Within RPBE on rescaled r2SCAN geometries, an isolated [111] nanowire with a diameter of 0.81 nm, made of cubic AlIr in Pm-3m (20 atoms per unit cell, composition Al10Ir10) is found to have a DOS at EF of 0.619 states/(eV atom).
Within PBEsol + non-self-consistent spin-orbit coupling on rescaled r2SCAN geometries, a free-standing 0.8 nm thick (0001) film of MoP in P-6m2 (5 atomic layers, both faces P-terminated) is found to have a DOS at EF of 1.08 states/(eV atom).
A random distribution of Al on the Sc sublattice of cubic Al3Sc (scandium trialuminide) in Pm-3m (12.0 defects per 100 lattice sites, i.e. 48% of the Sc sublattice) was studied in LDA on PBEsol geometries, where its DOS at EF equals 0.42 states/(eV atom).
Within r2SCAN on PBEsol geometries, non-crystalline NiAl (amorphized by a melt-quench cycle) (remark: a learned potential made the glass) is found to have a density of states at the Fermi energy N(EF) of 0.42 states/(eV atom) and an energy above the Pm-3m crystal of 0.234 eV/atom.
Within PBEsol + non-self-consistent spin-orbit coupling on rescaled r2SCAN geometries, an isolated [100] nanowire with a diameter of 1.26 nm, made of tetragonal WSi2 (tungsten silicide) in I4/mmm (30 atoms per unit cell, composition W10Si20) is found to have a DOS at EF of 0.552 states/(eV atom).
Within LDA on PBEsol geometries, randomly placed P atoms on Co sites in Co in P63/mmc (3.1 per 100 lattice sites, begun with parallel moments) is found to have a DOS at EF of 0.89 states/(eV atom).
Within LDA on PBEsol geometries, a random distribution of Al on the Co sublattice of cubic CoAl (cobalt monoaluminide) in Pm-3m (2.8 defects per 100 lattice sites, i.e. 6% of the Co sublattice) is found to have a DOS at EF of 0.53 states/(eV atom).
Within LDA on PBEsol geometries, antisite disorder in OsAl in Pm-3m (long-range order parameter 0.00, where 1 is ordered and 0 random) (remark: run without spin, though such a defect may be magnetic; the lattice partly rebuilt itself on relaxing; a cell changed shape, which a film might not allow) is found to have a DOS at EF of 0.59 states/(eV atom) and an energy per atom relative to the perfect crystal of 0.239 eV/atom.
non-crystalline NiSi2 (amorphized by a melt-quench cycle) was studied in DFT-PBEsol (remark: a learned potential made the glass), where its density of states at the Fermi energy N(EF) equals 0.34 states/(eV atom) and its energy above the Fm-3m crystal equals 0.243 eV/atom.
Within DFT-r2SCAN, a free-standing 0.99 nm diameter [0001] nanowire of Ru in P63/mmc (24 atoms per repeat) (remark: magnetic here, unlike the bulk, perhaps spuriously; functionals differ widely on its moments) is found to have a DOS at EF of 1.01 states/(eV atom).
A free-standing (001) nanofilm (thickness 1.17 nm) of tetragonal MoSi2 (moly disilicide) in I4/mmm (9 atomic planes, both surfaces ending in Si 1.29 Å above the adjacent Mo plane as cut, ordered F overlayer adsorbed on the upper surface at a coverage of 9.7 atoms nm⁻²) was studied in RPBE on rescaled r2SCAN geometries, where its DOS at EF per conductor atom equals 0.305 states/(eV atom).
non-crystalline Cu65C35 (amorphized by a melt-quench cycle) was studied in r2SCAN on PBEsol geometries (remark: some light atoms bonded to each other; not fully relaxed; a learned potential made the glass), where its density of states at the Fermi energy N(EF) equals 0.19 states/(eV atom).
Random vacancies on the Al sublattice of cubic AlMo3 in Pm-3n (3.1 defects per 100 lattice sites, i.e. 12% of the Al sublattice) was studied in r2SCAN on PBEsol geometries, where its DOS at EF equals 0.28 states/(eV atom).
A free-standing (110) nanofilm (thickness 0.63 nm) of cubic RhAl (rhodium aluminide) in Pm-3m (3 layers of atoms, upper face decorated with ordered hydrogen adatoms at an areal density of 8 nm⁻²) was studied in DFT-r2SCAN, where its DOS at EF per conductor atom equals 0.414 states/(eV atom).
An isolated [100] nanowire with a diameter of 1.21 nm, made of tetragonal NbP (niobium monophosphide) in I41md (24 atoms per unit cell, composition Nb12P12) was studied in DFT-r2SCAN (remark: magnetic here, unlike the bulk, perhaps spuriously), where its DOS at EF equals 0.350 states/(eV atom).
Within LDA on PBEsol geometries, O atoms randomly occupying interstitial sites in orthorhombic NiSi (nickel monosilicide) in Pnma (6.2 defects per 100 lattice sites) (remark: a cell changed shape, which a film might not allow; not fully relaxed) is found to have a DOS at EF of 0.31 states/(eV atom).